Calculated properties

Mg3TeO6 (space group #146), hydrogen interstitial by r2SCAN with HSE06 band edges => zero phonon line (hole capture at charge 0) 4.16 eV, relaxation energy (hole capture at charge 0) 1.55 eV, mean phonon energy (hole capture at charge 0) 67 meV, lower bound on the Huang Rhys factor (hole capture at charge 0) 23.0, classical barrier to nonradiative capture (hole capture at charge 0) 1.10 eV, emission peak if radiative (hole capture at charge 0) 2.61 eV